DFT results

* gaseous Ru(Me-amd)2(NH2)2(CO), Me-amd: N,N'-dimethylacetamidinate: ωB97M-V//ωB97X-D3(BJ) (remark: a species has a lower, rearranged form) singlet–triplet energy difference (triplet minus singlet) 24.9 kJ/mol
* gaseous RhCl3(CO)2: PW6B95-D3(BJ)//ωB97X-D3(BJ) singlet–triplet energy difference (triplet minus singlet) 38.7 kJ/mol